ErSc₃O₆ (I2₁2₁2₁) by r²SCAN (remark: without LO-TO splitting) → highest optical phonon frequency at Γ 655 1/cm
Sc₂(SCN)₄S (C2/m) by LDA (remark: without LO-TO splitting) → highest optical phonon frequency at Γ 2154 1/cm
tristrontium tellurate (R-3) by r²SCAN (remark: without LO-TO splitting) → highest optical phonon frequency at Γ 721 1/cm
orthorhombic LaYO3 (Pnma) by r²SCAN (remark: without LO-TO splitting) → highest optical phonon frequency at Γ 608 1/cm
Na2TiGeO5 (P4/nmm) by r²SCAN (remark: without LO-TO splitting) → highest optical phonon frequency at Γ 868 1/cm
Cs₂AgAuCl₆ (I4/mmm) by r2SCAN+rVV10 (remark: without LO-TO splitting) → highest optical phonon frequency at Γ 325 1/cm
bismuth sesquioxide (P-3m1) by r²SCAN (remark: without LO-TO splitting) → highest optical phonon frequency at Γ 429 1/cm
Rb₂LiYF₆ (Fm-3m) by HSE (remark: without LO-TO splitting) → highest optical phonon frequency at Γ 481 1/cm